Computed values

r²SCAN gives Mnᵢ in c-BAs (remark: a lower state may be missing) an on-site magnetic moment of Mn in the 0 charge state, integrated over the PAW sphere of 2.52 Bohr magnetons and an on-site magnetic moment of Mn in the -1 charge state, integrated over the PAW sphere of 1.90 Bohr magnetons.
r²SCAN on HSE06 geometries gives P on In's site next to P on In's site in zinc-blende InP (space group F-43m) (charge -1, spin 1/2, about C1 symmetry) (remark: this charge is never the stable one) a total indium spin population of 0.21 electrons and a total phosphorus spin population of 0.79 electrons.
r²SCAN predicts that an In atom (bonded to 5 O; 3.97 Å from the defect) at interstitial H (charge +1; as a hydroxyl; nearest metals In at 2.5 Å, In at 2.6 Å, Zn at 2.7 Å, In at 2.8 Å and Zn at 2.9 Å) in amorphous In-Zn mixed oxide with a molar In-to-Zn ratio of 2:1 (remark: not checked against measurements; a learned potential made the glass; without the cell's charged background, about 0.2 eV higher per unit of positive charge; with the core hole its sign may differ) has an In 1s BE shift (initial state only) vs. mean In BE of the defect-free film of 0.12 eV and an In 1s binding energy shift in the initial-state approximation, relative to the same atom without the defect of 0.02 eV.
HISS predicts that the Li_Ga–S_N center in alpha-GaN (total magnetic moment 2 μB for q = +1 and 1 μB for q = 0) (remark: such barriers missed their lab check, and real ones can be far lower) has a Marcus-theory energy barrier to electron capture, initial charge +1 of 2.00 eV, a classical barrier for hole capture at charge state 0 (configuration-coordinate diagram) of 0.00 eV and an Eb (Marcus), hole capture, q = 0 of 0.00 eV.